DFT results

With HSE06 hybrid DFT, we obtain for Bi<sub>4</sub>Se<sub>3</sub>S<sub>2</sub>Te (space group Cm) (remark: doubtful: it includes the strain energy of another functional's geometry) an energy of mixing from Bi4Se5Te and Bi4S5Te in the C2/m structure of 4.176 meV/atom.